Compound & Symmetry & Theory & Result \\
\hline
In$_4$As$_3$Sb & No. 121 & HSE06 hybrid DFT & calculated widest gap near the Fermi level 0.236 eV; calculated gap between filled and empty levels 0.236 eV \\
Y$_5$SiSe$_4$ & No. 87 & MACE-MPA-0 (machine-learned potential) & lowest optical phonon at the zone centre (negative if imaginary) 75.01 cm⁻¹ \\